mTASK gives CHN5O3 (space group Cc) (ε_[001] = -1.6%, uniaxial) (remark: doubtful) a hole conductivity effective mass (directional harmonic mean) of 4.993 m_0.
r2SCAN meta-GGA predicts that NaYCo4O8 (space group F-43m) (remark: doubtful) has a hole conductivity effective mass (directional harmonic mean) of 6.730 m_0.
TPSS predicts that Mg2CdZnS4 (space group P3m1) has a hole conductivity effective mass (directional harmonic mean) of 0.584 m_0.
r2SCAN meta-GGA predicts that BaSr3O3 (space group Imm2) (+1% biaxial (001) strain at constant perpendicular cell length) has a hole conductivity effective mass (directional harmonic mean) of 0.587 m_0, an E_strained − E_unstrained of 1.201 meV/atom and a mean in-plane stress σ_∥ (positive = tensile) of 0.847 GPa.
r2SCAN meta-GGA predicts that KLiInAs (space group R3m) has a hole conductivity effective mass (directional harmonic mean) of 0.529 m_0.
r2SCAN meta-GGA predicts that Mg5HgS4Se2 (space group P3m1) (-3% biaxial strain in the (11-20) plane) has a hole conductivity effective mass (directional harmonic mean) of 0.547 m_0, a 50th-percentile optical transition energy of 6.851 eV, an E_strained − E_unstrained of 9.821 meV/atom and a mean in-plane stress σ_∥ (positive = tensile) of -1.996 GPa.
r²SCAN+rVV10 gives Sc2Se3 (scandium(III) selenide) (space group Pnma) a hole conductivity effective mass (directional harmonic mean) of 0.542 m_0 and a 50th-percentile optical transition energy of 3.744 eV.
DFT (PBEsol) gives CdSiP2 (cadmium silicon phosphide) (space group P-4m2) a hole conductivity effective mass (directional harmonic mean) of 0.212 m_0 and a 50th-percentile optical transition energy of 3.988 eV. In experiments on CdSiP2 (chalcopyrite, I-42d), the hole mass is 0.7 m_e.
DFT (PBEsol) gives BeZnSe2 (space group Cm) (uniaxial ε_[010] = +1.6%, ε_⊥ = 0) a hole conductivity effective mass (directional harmonic mean) of 0.348 m_0, an E_strained − E_unstrained of 1.793 meV/atom and a uniaxial stress (+ tensile, − compressive) of 1.959 GPa.
r2SCAN meta-GGA predicts that InAl4As4Sb (space group I-4m2) (+2.4% biaxial (001) strain at constant perpendicular cell length) has a hole conductivity effective mass (directional harmonic mean) of 0.203 m_0, an E_strained − E_unstrained of 13.08 meV/atom and a mean in-plane stress σ_∥ (positive = tensile) of 3.317 GPa.
HSE06 hybrid DFT predicts that Au2CdSiSe2Te2 (space group Fmm2) (remark: doubtful) has a hole conductivity effective mass (directional harmonic mean) of 0.113 m_0.
r²SCAN+rVV10 gives MgGeIn2O5 (space group P3m1) (remark: doubtful) a hole conductivity effective mass (directional harmonic mean) of 2.344 m_0.
DFT (PBEsol) gives SnWO5 (space group C2) (uniaxial ε_[010] = +3%, ε_⊥ = 0) (remark: doubtful) a hole conductivity effective mass (directional harmonic mean) of 3.126 m_0.
r2SCAN meta-GGA predicts that Cd5Be2STe6 (space group Cm) has a hole conductivity effective mass (directional harmonic mean) of 0.291 m_0.
DFT (PBEsol) gives TlRbLi2TeSe (space group Pm) (-1.5% biaxial strain in the (001) plane) a hole conductivity effective mass (directional harmonic mean) of 0.547 m_0, an E_strained − E_unstrained of 1.790 meV/atom and a mean in-plane stress σ_∥ (positive = tensile) of -0.669 GPa.
r²SCAN+D3(BJ) predicts that triclinic magnesium pyrovanadate (+3% biaxial (001) strain at constant perpendicular cell length) has a hole conductivity effective mass (directional harmonic mean) of 3.465 m_0.
r2SCAN meta-GGA predicts that Ba2Si3O8 (space group C2/m) has a hole conductivity effective mass (directional harmonic mean) of 2.862 m_0.
PBEsol+D3(BJ) predicts that InAlCl6 (space group C2) has a hole conductivity effective mass (directional harmonic mean) of 1.905 m_0 and a 50th-percentile optical transition energy of 8.993 eV.
rSCAN gives Sr2AgCuS2F2 (space group P-4m2) a hole conductivity effective mass (directional harmonic mean) of 1.059 m_0.
r2SCAN meta-GGA predicts that Cd3STe2 (space group Imm2) (-3% biaxial (001) strain at constant perpendicular cell length) (remark: doubtful) has a hole conductivity effective mass (directional harmonic mean) of 0.240 m_0 and an E_strained − E_unstrained of 20.31 meV/atom.
r2SCAN meta-GGA predicts that ZnSc4As4S (space group R3m) (uniaxial ε_[11-20] = -1.5%, ε_⊥ = 0) has a hole conductivity effective mass (directional harmonic mean) of 1.936 m_0, an E_strained − E_unstrained of 1.534 meV/atom and a uniaxial stress (+ tensile, − compressive) of -1.114 GPa.
HSE06 hybrid DFT gives Y3ScO6 (space group R3) (ε_[0001] = +1.6%, uniaxial) (remark: doubtful) a hole conductivity effective mass (directional harmonic mean) of 2.347 m_0.
r2SCAN meta-GGA gives Sc3Ga2Al3P8 (space group Cmm2) ((001)-plane biaxial strain: +0.8%) a hole conductivity effective mass (directional harmonic mean) of 1.475 m_0, an E_strained − E_unstrained of 0.752 meV/atom and a mean in-plane stress σ_∥ (positive = tensile) of 0.724 GPa.
DFT-LDA predicts that La2YCu3O6 (space group C2/m) has a hole conductivity effective mass (directional harmonic mean) of 1.712 m_0.
SCAN+rVV10 predicts that Sr2Sc2O5 (space group P4/mmm) has a hole conductivity effective mass (directional harmonic mean) of 1.162 m_0.
LAK predicts that CdInGaGeN4 (space group I-4) (ε_[100] = -3%, uniaxial) has a hole conductivity effective mass (directional harmonic mean) of 0.354 m_0.
GLLB-SC gives Mg2NCl (magnesium nitride chloride) (space group R-3m) (remark: doubtful) a hole conductivity effective mass (directional harmonic mean) of 0.984 m_0.
rVV10 gives C2H10N2O5 (space group P2_12_12) a hole conductivity effective mass (directional harmonic mean) of 4.369 m_0.
HLE17 gives Au2Bi2ZrO4Se2 (space group I4/mmm) a hole conductivity effective mass (directional harmonic mean) of 0.678 m_0.
r²SCAN+rVV10 predicts that C3H6MoN2O6 (space group P2_1/m) (remark: doubtful) has a hole conductivity effective mass (directional harmonic mean) of 6.776 m_0.
mBJ gives rhombohedral aluminum carbide (+3.6% shear deformation between [1-100] and [11-20]) a hole conductivity effective mass (directional harmonic mean) of 0.745 m_0.
DFT (PBEsol) gives SnCl2F (space group I4/mmm) (remark: doubtful) a hole conductivity effective mass (directional harmonic mean) of 0.491 m_0.